Zr on Ga's site next to interstitial O in β-Ga2O3 in C2/m (charge 0, spin 1/2, on the Ga site with 6 O at a mean 2.00 Å, about C1 symmetry, nucleus: Ga with 6 O at 1.86 to 2.18 Å, 3.35 Å from the atom with the most spin) was studied in DD-PBE0 on HSE06 geometries (remark: this charge is never the stable one; the isotropic part lacks core polarization), where its gallium-69 contact hyperfine constant equals -29.4 MHz and its dipolar hyperfine coupling T(⁶⁹Ga) (A∥ = A_iso + 2T) equals 0.90 MHz.

Within DFT-HSE06, Fe on Ga's site next to O on N's site in wurtzite GaN in P63mc (charge +1, spin 5/2, about Cs symmetry, nucleus: Ga with 4 N at 1.94 to 1.96 Å, 3.17 Å from the atom with the most spin, mean of 2 alike) (remark: the isotropic part lacks core polarization) is found to have a gallium-69 contact hyperfine constant of 5.14 MHz and a dipolar hyperfine coupling T(⁶⁹Ga) (A∥ = A_iso + 2T) of 1.04 MHz.